First-principles data

Within PET-MAD-S 1.6 (machine-learned potential), Au1 Pd6 Sn1 (P-6m2, #187) is found to have a stiffness matrix element C44 of 37.12 GPa, a maximum zone-centre vibrational frequency of the computational cell of 201.0 cm⁻¹, a VRH Poisson's ratio of 0.367, a polycrystalline longitudinal elastic wave velocity vl of 4.182 km/s, an aggregate shear-wave velocity VS of 1.918 km/s and a Debye temperature ΘD from the average sound velocity of 256.0 K.